Simulation summary

Pb substituting for Sn (next to 4 S and 2 Se) in a sheet of HfSn2S3Se3 (16.7% Pb) was studied in HISS, where its CBM depth below vacuum equals 5.6 eV.
Within DFT (r2SCAN), a Nd substitutional on La in orthorhombic LaCuO$_{3}$ in Ama2, orthorhombic (1-in-6 replacement) is found to have a total magnetic moment per cell of 3 μ_B and a largest on-site spin moment of 2.528 μ_B.
A Zn substitutional on Cr in cubic K$_{2}$LiCrF$_{6}$ in Fm$\bar{3}$m, cubic (1-in-4 replacement) was studied in DFT (PBEsol), where its total magnetic moment per cell equals 8 μ_B and its largest on-site spin moment equals 2.485 μ_B.
monoclinic Mg$_{2}$PdAu$_{6}$ in C2/m, monoclinic was studied in PET-OMat-S (machine-learned potential), where its formation energy equals -0.4 eV per atom.
Within rVV10, an Ir substitutional on Hf (10-fold site) in tetragonal Hf$_{3}$Te$_{2}$ in I4/mmm, tetragonal (1-in-15 replacement) is found to have a substitutional energy of -0.1 eV.
Within r²SCAN+D3(BJ)-ATM, an Al substitutional on Mg in tetragonal MgV$_{2}$O$_{4}$ in I4$_{1}$/amd, tetragonal (1-in-4 replacement) (remark: not the ground state) is found to have an electronic DOS in a window of about ±0.4 eV centered on the Fermi energy of 0.386 states/eV per atom, a spin polarisation near the Fermi level of 99.84 %, a total magnetic moment per cell of 17 μ_B and a largest on-site spin moment of 1.732 μ_B.
Within DFT (r2SCAN), tetragonal B$_{5}$N$_{4}$P(100) surface in I$\bar{4}$, tetragonal (6.0 Å thick film) is found to have a surface formation energy of 2.8 J/m2.
The (11-20) surface of Ba2Au3 in R-3m (11.9 Å film) was studied in WC, where its electronic DOS in a window of about ±0.2 eV centered on the Fermi energy equals 0.480 states/eV per atom.
Within LC-ωPBE, a Ga substitutional on Zn in orthorhombic MgZn$_{2}$CrN$_{4}$ in Pmn2$_{1}$, orthorhombic (1-in-8 replacement) is found to have a calculated HOMO-LUMO gap of 6.396 eV, a total magnetic moment per cell of 1 μ_B and a largest on-site spin moment of 0.874 μ_B.
Within PBEsol+DMFT, tetragonal BaMnCoP$_{2}$ in I$\bar{4}$m2, tetragonal is found to have a maximum dynamically screened moment of a d shell in the paramagnetic state of 0.513 μ_B, a largest instantaneous d-shell moment m$_{inst}$ of 2.021 μ_B and a quasiparticle mass enhancement factor m*/m$_{b}$ of 1.445.
tetragonal PdIn$_{4}$(001) surface in P4/nbm, tetragonal (5.8 Å thick film) was studied in DFT (LDA), where its electronic DOS in a window of about ±0.2 eV centered on the Fermi energy equals 0.576 states/eV per atom.
Ti7PtC5 in Cm (close pair) was studied in DFT (PBEsol), where its electronic DOS in a window of about ±0.4 eV centered on the Fermi energy equals 0.516 states/eV per atom and its defect–defect interaction energy (negative if attractive) equals 0.825 eV.
Within vdW-DF2, Zr substituting for Sc in Cs2ScCl5 in P4/mmm (1 in 4) (remark: doubtful: it includes the strain energy of another functional's geometry) is found to have a substitutional energy of 2.0 eV.
Within DFT (PBEsol), La3ScO6 in R3 is found to have a calculated energy gap of 4.0 eV.
Within optB88-vdW, a neutral La vacancy (next to 6 Ag and 1 Pd) in orthorhombic La$_{4}$PdAg$_{3}$ in Pmm2, orthorhombic (32 atoms per supercell) is found to have an electronic DOS in a window of about ±0.4 eV centered on the Fermi energy of 0.960 states/eV per atom.
calcium carbonate-IIIb(010) surface (12.1 Å thick film) was studied in DFT (PBEsol), where its surface formation energy equals 0.4 J/m2. Experiment gives CaCO3 (R-3c) a surface energy of 0.23 J/m² (single crystal, 298 K).